We ran r2SCAN meta-GGA on LaPt2Zn9 (I41/amd) and found that its reflectance (450 nm) is 56 %, its reflectance (550 nm) is 64 %, its reflectance (633 nm) is 64 % and its reflectance (650 nm) is 64 %.
When WRuIr6 (P4/mmm) is calculated with r2SCAN meta-GGA, the reflectance (450 nm) is 68 %, the reflectance (550 nm) is 67 %, the reflectance (633 nm) is 67 % and the reflectance (650 nm) is 67 %.
We ran r2SCAN meta-GGA on TiV2C2 (Immm) and found that its reflectance (450 nm) is 47 %, its reflectance (550 nm) is 54 %, its reflectance (633 nm) is 52 % and its reflectance (650 nm) is 51 %.
When WNi6Zn (P4/mmm) is calculated with r2SCAN meta-GGA, the reflectance (450 nm) is 64 %, the reflectance (550 nm) is 63 %, the reflectance (633 nm) is 68 % and the reflectance (650 nm) is 68 %.
We ran r2SCAN meta-GGA on MgPdAl (Imma) and found that its reflectance (450 nm) is 55 %, its reflectance (550 nm) is 60 %, its reflectance (633 nm) is 62 % and its reflectance (650 nm) is 61 %.
When Sc3Ni2Zn9 (Immm) is calculated with r2SCAN meta-GGA, the reflectance (450 nm) is 52 %, the reflectance (550 nm) is 54 %, the reflectance (633 nm) is 61 % and the reflectance (650 nm) is 63 %.
We ran r2SCAN meta-GGA on LaAg2 (Cmcm) and found that its reflectance (450 nm) is 57 %, its reflectance (550 nm) is 58 %, its reflectance (633 nm) is 59 % and its reflectance (650 nm) is 60 %.
We ran r2SCAN+rVV10 on BaYAu2Sb2 (P-3m1) and found that its reflectance (450 nm) is 43 %, its reflectance (550 nm) is 51 %, its reflectance (633 nm) is 54 % and its reflectance (650 nm) is 53 %.
We ran r2SCAN meta-GGA on Sc6MgBi2 (P-62m) and found that its reflectance (450 nm) is 43 %, its reflectance (550 nm) is 38 %, its reflectance (633 nm) is 44 % and its reflectance (650 nm) is 46 %.
We ran r2SCAN meta-GGA on Fe2NiAu (P4/mmm) and found that its reflectance (450 nm) is 58 %, its reflectance (550 nm) is 60 %, its reflectance (633 nm) is 62 % and its reflectance (650 nm) is 63 %.
When Nb12PtSn3 (Pmmm) is calculated with r2SCAN meta-GGA, the reflectance (450 nm) is 57 %, the reflectance (550 nm) is 61 %, the reflectance (633 nm) is 64 % and the reflectance (650 nm) is 64 %.
We ran r2SCAN meta-GGA on MnN (F-43m) and found that its reflectance (450 nm) is 38 %, its reflectance (550 nm) is 49 %, its reflectance (633 nm) is 55 % and its reflectance (650 nm) is 56 %.
When ZrNbW14 (Cmmm) is calculated with r2SCAN meta-GGA, the reflectance (450 nm) is 53 %, the reflectance (550 nm) is 55 %, the reflectance (633 nm) is 59 % and the reflectance (650 nm) is 60 %.
When Zr2NiPt (P21/m) is calculated with r2SCAN meta-GGA, the reflectance (450 nm) is 50 %, the reflectance (550 nm) is 52 %, the reflectance (633 nm) is 53 % and the reflectance (650 nm) is 53 %.
We ran r2SCAN meta-GGA on Sc2PdO (C2/m) and found that its reflectance (450 nm) is 33 %, its reflectance (550 nm) is 38 %, its reflectance (633 nm) is 48 % and its reflectance (650 nm) is 49 %.
When CaCu (P6_3/mmc) is calculated with r2SCAN+rVV10, the reflectance (450 nm) is 47 %, the reflectance (550 nm) is 74 %, the reflectance (633 nm) is 74 % and the reflectance (650 nm) is 73 %.
We ran r2SCAN meta-GGA on Ti6Ni2N (C2/m) and found that its reflectance (450 nm) is 46 %, its reflectance (550 nm) is 52 %, its reflectance (633 nm) is 58 % and its reflectance (650 nm) is 59 %.
When Ba3HfIr2O9 (P63/mmc) is calculated with r2SCAN meta-GGA, the reflectance (450 nm) is 13 %, the reflectance (550 nm) is 28 %, the reflectance (633 nm) is 24 % and the reflectance (650 nm) is 22 %.
We ran r2SCAN meta-GGA on La2Pd2Pt6P (Amm2) and found that its reflectance (450 nm) is 53 %, its reflectance (550 nm) is 57 %, its reflectance (633 nm) is 59 % and its reflectance (650 nm) is 59 %.
When MoCo2Pt (I-4m2) is calculated with r2SCAN meta-GGA, the reflectance (450 nm) is 65 %, the reflectance (550 nm) is 62 %, the reflectance (633 nm) is 59 % and the reflectance (650 nm) is 59 %.
We ran r2SCAN meta-GGA on Ti2AlGe3 (Amm2) and found that its reflectance (450 nm) is 52 %, its reflectance (550 nm) is 50 %, its reflectance (633 nm) is 51 % and its reflectance (650 nm) is 51 %.
We ran r2SCAN+rVV10 on Ba2Ni2Ir (R-3m) and found that its reflectance (450 nm) is 50 %, its reflectance (550 nm) is 46 %, its reflectance (633 nm) is 46 % and its reflectance (650 nm) is 47 %.
We ran r2SCAN meta-GGA on CaCu8Sb4 (I4/m) and found that its reflectance (450 nm) is 51 %, its reflectance (550 nm) is 52 %, its reflectance (633 nm) is 50 % and its reflectance (650 nm) is 49 %.
When Y3Al4Ge2 (C2/m) is calculated with r2SCAN meta-GGA, the reflectance (450 nm) is 49 %, the reflectance (550 nm) is 54 %, the reflectance (633 nm) is 58 % and the reflectance (650 nm) is 58 %.